DFT results

According to TASK, interstitial O near the Ge(001)/GeO2 interface (7.6 Å into the Ge from interface 1, bonded to 2 Ge at charge 0) (remark: one site in one model; shallow levels aren't counted) has a thermodynamically stable charge state across the entire band gap of Ge of 0.00 e.